DFT results

- BaCuO<sub>2</sub> (No. 123), F<sub>O</sub> center, 1 in every 16 substituted: HSE06 density of electronic states g(E) within roughly 0.4 eV on either side of the Fermi level 0.133 states/eV per atom
- PuOsB4 (Cmmm): PBEsol (remark: not the ground state) density of electronic states g(E) within roughly 0.4 eV on either side of the Fermi level 0.851 states/eV per atom, spin polarisation near the Fermi level 71.48 %, highest spin magnetic moment among all atomic sites 4.122 μ_B
- Y<sub>2</sub>Hf<sub>3</sub>Zn<sub>2</sub> (No. 160), Al<sub>Zn</sub> center (next to 4 Hf, 4 Y and 3 Zn), 1 in every 8 substituted: optB88-vdW density of electronic states g(E) within roughly 0.4 eV on either side of the Fermi level 0.740 states/eV per atom
- Co<sub>4</sub>Al<sub>3</sub>Si (No. 146): r²SCAN density of electronic states g(E) within roughly 0.4 eV on either side of the Fermi level 0.722 states/eV per atom, energy of mixing ΔE<sub>mix</sub> (reference states: CoSi and CoAl, both in space group P213) -20.41 meV/atom
- La2Au7Al3 (P2/m), neutral Au vacancy (site 5 of 5), 24-atom cell: r2SCAN+SOC density of electronic states g(E) within roughly 0.4 eV on either side of the Fermi level 0.464 states/eV per atom
- Sc2In4TeS7 (Pm): GAM density of electronic states g(E) within roughly 0.4 eV on either side of the Fermi level 0.456 states/eV per atom
- Ba2Pt4NiGe3 (P-4m2): PBEsol density of electronic states g(E) within roughly 0.4 eV on either side of the Fermi level 0.758 states/eV per atom
- Nb<sub>2</sub>MoSi<sub>2</sub> (No. 127), C<sub>i</sub><sup>0</sup> center, 30-atom supercell: r2SCAN+SOC density of electronic states g(E) within roughly 0.4 eV on either side of the Fermi level 0.618 states/eV per atom